Relaxed structures from a DFT study of these cases:
- the reaction Sn(SCH3)* + CH3SH(g) → Sn(SCH3)2* + H* (on O) at a top Sn atom (originally bonded to 5 O) on bare rutile SnO2(110)
- a top Sn atom (originally bonded to 5 O) carrying 1 SCH3 (the surface has 1 H on its O atoms) on bare rutile SnO2(110)
- a top Sn atom (originally bonded to 5 O) carrying 2 SCH3 (the surface has 2 H on its O atoms) on bare rutile SnO2(110)

They can include metastable forms and reference structures, such as a clean host or a free molecule. Learned potentials proposed many of the starting structures, and made any amorphous part.

A slab (C2H8O96S2Sn48), relaxed in r2SCAN+rVV10 with the first 72 atoms held:
156
Lattice="11.7086 0 0 4.0184 10.9974 0 0 0 32.5" pbc="T T F"
O 7.163 0.916 6
O 9.784 2.749 6
O 12.405 4.582 6
O 3.318 6.415 6
O 5.939 8.248 6
O 8.56 10.081 6
Sn 5.852 0 7.164
Sn 8.473 1.833 7.164
Sn 11.095 3.666 7.164
Sn 13.716 5.498 7.164
Sn 4.628 7.331 7.164
Sn 7.25 9.164 7.164
O 9.682 0.104 7.285
O 4.644 1.728 7.286
O 12.303 1.937 7.285
O 7.265 3.561 7.286
O 3.216 3.77 7.285
O 9.886 5.394 7.286
O 5.837 5.603 7.285
O 12.507 7.226 7.286
O 8.458 7.436 7.285
O 3.42 9.059 7.286
O 11.079 9.269 7.285
O 6.041 10.892 7.286
Sn 11.706 0 7.57
Sn 2.619 1.833 7.57
Sn 5.24 3.666 7.57
Sn 7.861 5.498 7.57
Sn 10.482 7.331 7.57
Sn 13.104 9.164 7.57
O 7.163 0.916 8.616
O 9.784 2.749 8.616
O 12.405 4.582 8.616
O 3.318 6.415 8.616
O 5.939 8.248 8.616
O 8.56 10.08 8.616
O 11.706 0 9.556
O 2.619 1.833 9.556
O 5.24 3.666 9.556
O 7.861 5.499 9.556
O 10.482 7.332 9.556
O 13.103 9.165 9.556
Sn 7.163 0.916 10.634
Sn 9.784 2.749 10.634
Sn 12.405 4.582 10.634
Sn 3.317 6.415 10.634
Sn 5.939 8.248 10.634
Sn 8.56 10.081 10.634
O 9.226 0.756 10.745
O 5.099 1.077 10.744
O 11.847 2.589 10.745
O 7.72 2.91 10.744
O 2.76 4.421 10.745
O 10.341 4.743 10.744
O 5.381 6.254 10.745
O 12.962 6.576 10.744
O 8.002 8.087 10.745
O 3.875 8.409 10.744
O 10.623 9.92 10.745
O 6.496 10.242 10.744
Sn 1.308 0.916 10.898
Sn 3.929 2.749 10.898
Sn 6.551 4.582 10.898
Sn 9.172 6.415 10.898
Sn 11.793 8.248 10.898
Sn 14.414 10.081 10.898
O 11.706 0 12.166
O 2.619 1.833 12.166
O 5.24 3.666 12.166
O 7.861 5.498 12.166
O 10.482 7.331 12.166
O 13.104 9.164 12.166
O 7.172 0.942 12.727
O 9.774 2.764 12.734
O 12.386 4.608 12.743
O 3.32 6.414 12.734
O 5.925 8.232 12.726
O 8.561 10.076 12.716
Sn 5.86 0.005 13.978
Sn 8.482 1.843 14.033
Sn 11.075 3.657 14.025
Sn 2.023 5.515 14.03
Sn 4.613 7.328 14.033
Sn 7.241 9.159 13.976
O 9.643 0.164 14.125
O 4.692 1.67 14.106
O 12.276 1.992 14.147
O 3.169 3.811 14.14
O 8.407 7.485 14.128
O 3.453 9.01 14.142
O 11.048 9.34 14.09
O 6.072 10.823 14.113
Sn 11.7 0.005 14.241
Sn 2.637 1.801 14.225
O 7.304 3.521 14.17
Sn 5.23 3.667 14.224
O 9.925 5.356 14.203
Sn 7.857 5.502 14.247
O 5.802 5.657 14.153
O 12.533 7.171 14.17
Sn 10.477 7.357 14.222
Sn 13.105 9.17 14.243
O 7.148 0.918 15.341
O 5.948 8.256 15.336
O 8.556 10.082 15.321
O 9.774 2.74 15.385
O 12.448 4.519 15.358
O 3.331 6.425 15.39
H 12.955 3.813 15.8
O 2.668 1.744 16.234
O 5.228 3.627 16.228
O 10.384 7.546 16.215
O 7.798 5.564 16.306
O 13.073 9.24 16.253
O 4.02 10.983 16.254
Sn 7.156 0.966 17.326
O 2.616 4.397 17.329
O 10.379 4.814 17.33
Sn 5.893 8.26 17.317
Sn 8.545 10.102 17.305
O 11.923 2.738 17.374
Sn 9.862 2.811 17.442
O 12.872 6.539 17.351
Sn 3.216 6.37 17.456
O 9.168 0.847 17.615
O 5.117 1.053 17.612
O 7.747 2.918 17.609
Sn 6.47 4.566 17.604
O 5.341 6.315 17.614
Sn 9.223 6.477 17.558
O 7.941 8.14 17.643
O 3.883 8.359 17.613
O 6.52 10.197 17.619
Sn 1.282 0.963 17.662
Sn 3.865 2.778 17.682
Sn 11.796 8.274 17.663
O 10.567 10.008 17.651
Sn 14.399 10.107 17.691
Sn 12.338 4.674 18.175
O 5.191 3.716 18.847
O 10.527 7.251 18.843
O 11.673 0.068 18.858
O 2.554 1.89 18.881
O 7.847 5.547 18.888
O 13.095 9.177 18.87
H 8.211 5.068 19.644
S 10.562 3.662 19.892
S 2.359 5.511 19.92
H 13.321 7.764 20.419
H 11.12 1.41 20.561
H 12.508 2.493 20.706
C 11.435 2.403 20.877
H 12.133 6.543 20.92
C 13.194 6.786 20.883
H 11.199 2.586 21.923
H 13.617 6.768 21.886

A slab (C2H8O96S2Sn48), relaxed in r2SCAN+rVV10 with the first 72 atoms held:
156
Lattice="11.7086 0 0 4.0184 10.9974 0 0 0 32.5" pbc="T T F"
O 7.163 0.916 6
O 9.784 2.749 6
O 12.405 4.582 6
O 3.318 6.415 6
O 5.939 8.248 6
O 8.56 10.081 6
Sn 5.852 0 7.164
Sn 8.473 1.833 7.164
Sn 11.095 3.666 7.164
Sn 13.716 5.498 7.164
Sn 4.628 7.331 7.164
Sn 7.25 9.164 7.164
O 9.682 0.104 7.285
O 4.644 1.728 7.286
O 12.303 1.937 7.285
O 7.265 3.561 7.286
O 3.216 3.77 7.285
O 9.886 5.394 7.286
O 5.837 5.603 7.285
O 12.507 7.226 7.286
O 8.458 7.436 7.285
O 3.42 9.059 7.286
O 11.079 9.269 7.285
O 6.041 10.892 7.286
Sn 11.706 0 7.57
Sn 2.619 1.833 7.57
Sn 5.24 3.666 7.57
Sn 7.861 5.498 7.57
Sn 10.482 7.331 7.57
Sn 13.104 9.164 7.57
O 7.163 0.916 8.616
O 9.784 2.749 8.616
O 12.405 4.582 8.616
O 3.318 6.415 8.616
O 5.939 8.248 8.616
O 8.56 10.08 8.616
O 11.706 0 9.556
O 2.619 1.833 9.556
O 5.24 3.666 9.556
O 7.861 5.499 9.556
O 10.482 7.332 9.556
O 13.103 9.165 9.556
Sn 7.163 0.916 10.634
Sn 9.784 2.749 10.634
Sn 12.405 4.582 10.634
Sn 3.317 6.415 10.634
Sn 5.939 8.248 10.634
Sn 8.56 10.081 10.634
O 9.226 0.756 10.745
O 5.099 1.077 10.744
O 11.847 2.589 10.745
O 7.72 2.91 10.744
O 2.76 4.421 10.745
O 10.341 4.743 10.744
O 5.381 6.254 10.745
O 12.962 6.576 10.744
O 8.002 8.087 10.745
O 3.875 8.409 10.744
O 10.623 9.92 10.745
O 6.496 10.242 10.744
Sn 1.308 0.916 10.898
Sn 3.929 2.749 10.898
Sn 6.551 4.582 10.898
Sn 9.172 6.415 10.898
Sn 11.793 8.248 10.898
Sn 14.414 10.081 10.898
O 11.706 0 12.166
O 2.619 1.833 12.166
O 5.24 3.666 12.166
O 7.861 5.498 12.166
O 10.482 7.331 12.166
O 13.104 9.164 12.166
O 7.166 0.945 12.728
O 9.77 2.775 12.738
O 12.39 4.6 12.746
O 3.305 6.423 12.728
O 5.925 8.24 12.727
O 8.548 10.098 12.719
Sn 5.855 0.008 13.979
Sn 8.484 1.843 14.034
Sn 11.073 3.661 14.046
Sn 2.017 5.51 14.031
Sn 4.614 7.331 14.019
Sn 7.238 9.167 13.986
O 9.641 0.162 14.102
O 12.268 1.992 14.131
O 5.789 5.651 14.125
O 8.412 7.503 14.092
O 11.04 9.336 14.098
O 6.066 10.828 14.125
O 4.69 1.682 14.156
Sn 2.62 1.816 14.213
O 7.298 3.517 14.182
Sn 5.239 3.672 14.249
O 3.187 3.816 14.164
O 9.925 5.363 14.181
Sn 7.855 5.513 14.212
O 12.525 7.176 14.187
Sn 10.468 7.357 14.24
O 3.455 9.014 14.157
Sn 13.102 9.174 14.229
Sn 11.694 0.012 14.251
O 7.158 0.893 15.34
O 12.441 4.534 15.347
O 5.957 8.236 15.348
O 8.555 10.089 15.329
O 9.782 2.71 15.393
O 3.343 6.423 15.359
H 12.86 3.919 15.981
O 2.619 1.757 16.217
O 7.763 5.639 16.21
O 13.055 9.286 16.237
O 11.676 0.032 16.269
O 5.266 3.66 16.309
O 10.328 7.563 16.258
O 10.3 4.809 17.193
O 12.9 6.561 17.242
Sn 7.17 0.939 17.321
Sn 5.902 8.247 17.334
Sn 8.505 10.148 17.312
O 2.705 4.433 17.421
Sn 3.214 6.368 17.403
Sn 9.858 2.817 17.465
O 11.91 2.808 17.515
O 5.129 1.09 17.579
Sn 3.821 2.775 17.582
O 7.72 2.892 17.573
Sn 6.588 4.633 17.608
Sn 9.137 6.446 17.607
Sn 11.802 8.276 17.591
O 3.879 8.356 17.585
O 6.479 10.208 17.583
O 9.166 0.839 17.656
Sn 1.239 1.012 17.695
O 5.319 6.301 17.67
O 7.962 8.19 17.719
O 10.53 9.99 17.711
Sn 14.4 10.105 17.702
Sn 11.996 5.032 18.366
O 7.872 5.512 18.835
O 10.776 6.916 18.78
O 13.078 9.139 18.849
O 11.673 0.046 18.884
O 2.653 1.814 18.862
O 5.25 3.641 18.911
H 4.9 4.119 19.672
S 10.387 3.697 19.946
S 2.237 5.548 19.933
H 12.53 2.602 20.356
H 13.115 7.753 20.504
H 11.166 1.499 20.57
C 11.518 2.513 20.75
C 13.251 6.816 21.041
H 12.301 6.453 21.434
H 11.51 2.745 21.814
H 13.959 6.941 21.859

A slab (C2H8O96S2Sn48), relaxed in r2SCAN+rVV10 with the first 72 atoms held:
156
Lattice="11.7086 0 0 4.0184 10.9974 0 0 0 32.5" pbc="T T F"
O 7.163 0.916 6
O 9.784 2.749 6
O 12.405 4.582 6
O 3.318 6.415 6
O 5.939 8.248 6
O 8.56 10.081 6
Sn 5.852 0 7.164
Sn 8.473 1.833 7.164
Sn 11.095 3.666 7.164
Sn 13.716 5.498 7.164
Sn 4.628 7.331 7.164
Sn 7.25 9.164 7.164
O 9.682 0.104 7.285
O 4.644 1.728 7.286
O 12.303 1.937 7.285
O 7.265 3.561 7.286
O 3.216 3.77 7.285
O 9.886 5.394 7.286
O 5.837 5.603 7.285
O 12.507 7.226 7.286
O 8.458 7.436 7.285
O 3.42 9.059 7.286
O 11.079 9.269 7.285
O 6.041 10.892 7.286
Sn 11.706 0 7.57
Sn 2.619 1.833 7.57
Sn 5.24 3.666 7.57
Sn 7.861 5.498 7.57
Sn 10.482 7.331 7.57
Sn 13.104 9.164 7.57
O 7.163 0.916 8.616
O 9.784 2.749 8.616
O 12.405 4.582 8.616
O 3.318 6.415 8.616
O 5.939 8.248 8.616
O 8.56 10.08 8.616
O 11.706 0 9.556
O 2.619 1.833 9.556
O 5.24 3.666 9.556
O 7.861 5.499 9.556
O 10.482 7.332 9.556
O 13.103 9.165 9.556
Sn 7.163 0.916 10.634
Sn 9.784 2.749 10.634
Sn 12.405 4.582 10.634
Sn 3.317 6.415 10.634
Sn 5.939 8.248 10.634
Sn 8.56 10.081 10.634
O 9.226 0.756 10.745
O 5.099 1.077 10.744
O 11.847 2.589 10.745
O 7.72 2.91 10.744
O 2.76 4.421 10.745
O 10.341 4.743 10.744
O 5.381 6.254 10.745
O 12.962 6.576 10.744
O 8.002 8.087 10.745
O 3.875 8.409 10.744
O 10.623 9.92 10.745
O 6.496 10.242 10.744
Sn 1.308 0.916 10.898
Sn 3.929 2.749 10.898
Sn 6.551 4.582 10.898
Sn 9.172 6.415 10.898
Sn 11.793 8.248 10.898
Sn 14.414 10.081 10.898
O 11.706 0 12.166
O 2.619 1.833 12.166
O 5.24 3.666 12.166
O 7.861 5.498 12.166
O 10.482 7.331 12.166
O 13.104 9.164 12.166
O 7.166 0.944 12.728
O 9.77 2.775 12.737
O 12.39 4.6 12.746
O 3.305 6.423 12.728
O 5.925 8.24 12.727
O 8.548 10.098 12.719
Sn 5.855 0.008 13.979
Sn 8.484 1.843 14.034
Sn 11.073 3.66 14.047
Sn 2.017 5.51 14.032
Sn 4.614 7.331 14.019
Sn 7.238 9.167 13.986
O 9.641 0.162 14.103
O 12.268 1.991 14.132
O 5.789 5.651 14.125
O 8.412 7.503 14.092
O 11.039 9.336 14.099
O 6.066 10.828 14.125
O 4.69 1.682 14.156
Sn 2.62 1.816 14.214
O 7.298 3.517 14.181
Sn 5.24 3.672 14.249
O 3.187 3.816 14.165
O 9.925 5.363 14.181
Sn 7.855 5.513 14.212
O 12.525 7.176 14.187
Sn 10.468 7.356 14.24
O 3.454 9.014 14.157
Sn 13.102 9.174 14.229
Sn 11.694 0.012 14.25
O 7.157 0.894 15.34
O 12.44 4.534 15.346
O 5.957 8.236 15.348
O 8.555 10.089 15.329
O 9.782 2.71 15.393
O 3.342 6.423 15.36
H 12.856 3.923 15.986
O 2.621 1.755 16.217
O 7.763 5.638 16.21
O 13.055 9.286 16.237
O 11.676 0.031 16.268
O 5.267 3.659 16.309
O 10.328 7.562 16.259
O 10.3 4.809 17.196
O 12.899 6.561 17.243
Sn 7.169 0.94 17.321
Sn 5.901 8.247 17.334
Sn 8.505 10.148 17.312
O 2.706 4.432 17.419
Sn 3.213 6.367 17.403
Sn 9.858 2.816 17.465
O 11.909 2.807 17.514
O 5.129 1.09 17.58
Sn 3.821 2.774 17.581
O 7.721 2.892 17.574
Sn 6.587 4.633 17.608
Sn 9.136 6.447 17.607
Sn 11.803 8.277 17.592
O 3.879 8.355 17.587
O 6.479 10.208 17.584
O 9.166 0.838 17.656
Sn 1.239 1.012 17.694
O 5.319 6.301 17.67
O 7.962 8.19 17.719
O 10.53 9.99 17.711
Sn 14.4 10.106 17.702
Sn 11.992 5.037 18.372
O 7.871 5.513 18.835
O 10.775 6.916 18.782
O 13.078 9.14 18.849
O 11.672 0.047 18.884
O 2.652 1.814 18.862
O 5.25 3.641 18.911
H 4.899 4.12 19.671
S 10.386 3.695 19.947
S 2.241 5.551 19.931
H 12.516 2.562 20.326
H 13.175 7.775 20.509
H 11.132 1.501 20.612
C 11.514 2.51 20.751
C 13.27 6.828 21.039
H 12.301 6.494 21.407
H 11.543 2.773 21.807
H 13.963 6.919 21.874

A slab (C2H8O96S2Sn48), relaxed in r2SCAN+rVV10 with the first 72 atoms held:
156
Lattice="11.7086 0 0 4.0184 10.9974 0 0 0 32.5" pbc="T T F"
O 7.163 0.916 6
O 9.784 2.749 6
O 12.405 4.582 6
O 3.318 6.415 6
O 5.939 8.248 6
O 8.56 10.081 6
Sn 5.852 0 7.164
Sn 8.473 1.833 7.164
Sn 11.095 3.666 7.164
Sn 13.716 5.498 7.164
Sn 4.628 7.331 7.164
Sn 7.25 9.164 7.164
O 9.682 0.104 7.285
O 4.644 1.728 7.286
O 12.303 1.937 7.285
O 7.265 3.561 7.286
O 3.216 3.77 7.285
O 9.886 5.394 7.286
O 5.837 5.603 7.285
O 12.507 7.226 7.286
O 8.458 7.436 7.285
O 3.42 9.059 7.286
O 11.079 9.269 7.285
O 6.041 10.892 7.286
Sn 11.706 0 7.57
Sn 2.619 1.833 7.57
Sn 5.24 3.666 7.57
Sn 7.861 5.498 7.57
Sn 10.482 7.331 7.57
Sn 13.104 9.164 7.57
O 7.163 0.916 8.616
O 9.784 2.749 8.616
O 12.405 4.582 8.616
O 3.318 6.415 8.616
O 5.939 8.248 8.616
O 8.56 10.08 8.616
O 11.706 0 9.556
O 2.619 1.833 9.556
O 5.24 3.666 9.556
O 7.861 5.499 9.556
O 10.482 7.332 9.556
O 13.103 9.165 9.556
Sn 7.163 0.916 10.634
Sn 9.784 2.749 10.634
Sn 12.405 4.582 10.634
Sn 3.317 6.415 10.634
Sn 5.939 8.248 10.634
Sn 8.56 10.081 10.634
O 9.226 0.756 10.745
O 5.099 1.077 10.744
O 11.847 2.589 10.745
O 7.72 2.91 10.744
O 2.76 4.421 10.745
O 10.341 4.743 10.744
O 5.381 6.254 10.745
O 12.962 6.576 10.744
O 8.002 8.087 10.745
O 3.875 8.409 10.744
O 10.623 9.92 10.745
O 6.496 10.242 10.744
Sn 1.308 0.916 10.898
Sn 3.929 2.749 10.898
Sn 6.551 4.582 10.898
Sn 9.172 6.415 10.898
Sn 11.793 8.248 10.898
Sn 14.414 10.081 10.898
O 11.706 0 12.166
O 2.619 1.833 12.166
O 5.24 3.666 12.166
O 7.861 5.498 12.166
O 10.482 7.331 12.166
O 13.104 9.164 12.166
O 7.17 0.942 12.726
O 9.771 2.763 12.734
O 12.399 4.593 12.742
O 3.317 6.413 12.733
O 5.923 8.233 12.727
O 8.55 10.098 12.716
Sn 5.861 0.004 13.976
Sn 8.483 1.843 14.035
Sn 11.071 3.659 14.029
Sn 2.02 5.514 14.027
Sn 4.614 7.329 14.031
Sn 7.242 9.159 13.979
O 9.641 0.162 14.122
O 4.697 1.682 14.144
O 12.273 1.991 14.141
O 8.412 7.498 14.09
O 3.452 9.009 14.144
O 11.044 9.336 14.097
O 6.068 10.821 14.11
Sn 11.696 0.005 14.243
Sn 2.632 1.798 14.202
O 7.295 3.516 14.174
Sn 5.239 3.673 14.247
O 3.182 3.811 14.175
O 9.935 5.357 14.17
Sn 7.865 5.509 14.224
O 5.792 5.652 14.15
O 12.529 7.167 14.178
Sn 10.471 7.354 14.248
Sn 13.102 9.168 14.241
O 7.151 0.909 15.337
O 5.952 8.248 15.342
O 8.554 10.093 15.321
O 9.771 2.74 15.391
O 12.454 4.511 15.357
O 3.327 6.427 15.383
H 12.938 3.788 15.796
O 2.641 1.731 16.203
O 7.826 5.598 16.226
O 10.354 7.532 16.249
O 5.258 3.657 16.31
O 13.066 9.241 16.25
O 15.717 10.986 16.256
Sn 7.172 0.953 17.317
O 10.398 4.814 17.309
O 12.871 6.526 17.338
Sn 5.912 8.246 17.327
Sn 8.537 10.113 17.306
O 11.93 2.729 17.371
O 2.642 4.4 17.351
Sn 3.207 6.4 17.439
Sn 9.856 2.833 17.459
O 9.18 0.856 17.625
O 5.12 1.082 17.598
Sn 3.834 2.749 17.566
O 7.722 2.899 17.599
Sn 6.595 4.648 17.604
O 5.315 6.295 17.627
O 3.899 8.371 17.606
O 6.508 10.21 17.602
Sn 1.264 0.952 17.667
Sn 9.191 6.445 17.675
O 7.946 8.172 17.666
Sn 11.782 8.265 17.652
O 10.556 10.021 17.667
Sn 14.395 10.108 17.695
Sn 12.33 4.68 18.172
O 2.589 1.891 18.848
O 7.867 5.507 18.847
O 11.668 0.064 18.872
O 5.212 3.67 18.89
O 10.572 7.243 18.873
O 13.098 9.155 18.857
H 4.854 4.146 19.651
S 10.648 3.687 19.912
S 2.453 5.572 19.886
H 0.884 2.303 20.408
H 12.303 6.909 20.654
H 13.808 7.83 20.656
H 11.07 1.489 20.791
C 11.599 2.438 20.834
C 13.366 6.866 20.892
H 11.674 2.796 21.86
H 13.514 6.601 21.937
